First-principles data

Zr2TiS2Se4 (P3m1), F_i (q = 0), relative to the pure elements, supercell of 36 atoms
functional: rVV10
E_form: -2.1 eV

B4N3P (Amm2), neutral P vacancy, 64-atom cell, from the pure elements
functional: DFT-LDA
remark: doubtful: it includes the strain energy of another functional's geometry
E_form: 1.7 eV